{"compound": "tetragonal Zn2GeSe4", "space_group": "I-42m", "method": "DFT-r2SCAN", "mean electron mass [electron masses]": 0.49}
{"compound": "tetragonal PbGaI5", "space_group": "P4/n", "method": "r2SCAN+rVV10", "mean electron mass [electron masses]": 0.71}
{"compound": "orthorhombic chromium oxide bromide (CrOBr)", "space_group": "Pmmn", "method": "r2SCAN+U+rVV10", "mean electron mass [electron masses]": 1.59}
{"compound": "trigonal Na2ThSb2", "space_group": "P-3m1", "method": "r2SCAN+rVV10", "mean electron mass [electron masses]": 0.74}
{"compound": "monoclinic PbSi2O6", "space_group": "C2", "method": "DFT-r2SCAN", "mean electron mass [electron masses]": 0.76}
{"compound": "BaAg2Se2", "space_group": "P-3m1", "system": "carriers: electrons", "method": "HSE06 with spin-orbit coupling where it matters", "mean electron mass [electron masses]": 0.17}
{"compound": "CuBr-IV", "space_group": "P4/nmm", "method": "DFT-r2SCAN", "mean electron mass [electron masses]": 0.28, "measured": "CuBr (F-43m): electron mass = 0.28 m_e (from exciton shifts and reduced mass 0.23, exciton band shift ratio)"}
{"compound": "HgAs2O6", "space_group": "P-31m", "method": "DFT-r2SCAN", "mean electron mass [electron masses]": 0.23}
{"compound": "rhombohedral ordered Ga1.5Al0.5O3", "space_group": "R3", "method": "DFT-r2SCAN", "mean electron mass [electron masses]": 0.31}
{"compound": "rhombohedral RbLaO2", "space_group": "R-3m", "method": "DFT-r2SCAN", "mean electron mass [electron masses]": 0.70}
{"compound": "rhombohedral ZrSnO3", "space_group": "R-3", "method": "DFT-r2SCAN", "mean electron mass [electron masses]": 1.35}
{"compound": "monoclinic Bi3IBr", "space_group": "C2/m", "method": "r2SCAN+rVV10", "mean electron mass [electron masses]": 0.25}
{"compound": "orthorhombic bismuth thioiodide (BiSI)", "space_group": "Pnma", "method": "DFT-r2SCAN", "mean electron mass [electron masses]": 0.39}
{"compound": "monoclinic SrBi2O4", "space_group": "C2/m", "method": "r2SCAN+rVV10", "mean electron mass [electron masses]": 0.49}
{"compound": "orthorhombic SrTa2N4", "space_group": "Cmcm", "method": "DFT-r2SCAN", "mean electron mass [electron masses]": 0.49}
{"compound": "orthorhombic CaNb2O4", "space_group": "Pbcm", "method": "DFT-r2SCAN", "mean electron mass [electron masses]": 1.19}
{"compound": "orthorhombic calcium metagermanate (CaGeO3)", "space_group": "Imma", "method": "DFT-r2SCAN", "mean electron mass [electron masses]": 0.43}
{"compound": "rhombohedral Cu2HfBr6", "space_group": "R-3", "method": "r2SCAN+rVV10", "mean electron mass [electron masses]": 1.63}
{"compound": "monoclinic Cd9Te8Cl2", "space_group": "C2", "method": "r2SCAN+rVV10", "mean electron mass [electron masses]": 0.16}
{"compound": "orthorhombic CsYZnSe3", "space_group": "Cmcm", "method": "r2SCAN+rVV10", "mean electron mass [electron masses]": 0.63}
{"compound": "Bi2Ga4O9", "space_group": "Pbam", "method": "DFT-r2SCAN", "mean electron mass [electron masses]": 0.66}
{"compound": "BeGa2O4", "space_group": "Fd-3m", "method": "DFT-r2SCAN", "mean electron mass [electron masses]": 0.35}
{"compound": "monoclinic Sr2VN3", "space_group": "C2/c", "method": "DFT-r2SCAN", "mean electron mass [electron masses]": 0.89}
{"compound": "orthorhombic Li3MgZn2Sb3", "space_group": "Imm2", "method": "DFT-r2SCAN", "mean electron mass [electron masses]": 0.32}